Simulation summary

Task: estimate the DFT (r2SCAN) result for an extra Ru atom in amorphous SnO2 (charge 0, mean over cells' lowest sites) (remark: this method missed its lab check; a learned potential made the glass; charge or spin leaves the guest in some cells).
Answer: separation of the ruthenium atom from its closest neighbor 1.98 Å